Computed values

compound & space group & functional & remark & mean electron effective mass [electron masses] \\
\hline
orthorhombic AgCs3H4 & #44 & DFT-HSE06 & doubtful & 0.81 \\